First-principles data

Calculations on orthorhombic BaNi2P4 with r2SCAN with spin–orbit coupling (remark: The undoped crystal's own electrons and holes change the coefficient by 10 μV/K or more up to 10²¹ per cm³ at 300 K, up to 10²¹ at 600 K and up to 10²¹ at 900 K, and the second set's often at heavier doping and lower temperature too. Those values hang on the overlap, and on giving electrons and holes the same relaxation time. r2SCAN can close a real gap. HSE06 gives these bands no gap) yield an intrinsic S at T = 300 K (DOS scattering model) of 0 uV/K, an intrinsic S at T = 600 K (DOS scattering model) of -3 uV/K and an intrinsic S at T = 900 K (DOS scattering model) of -5 uV/K.